Formula, Symmetry, experiment, Functional, Formation energy per atom [eV atom⁻¹]
stishovite (SiO2), P42/mnm, "formation enthalpy -3.0207 eV/atom (stishovite, 298 K)", PBEsol, -2.81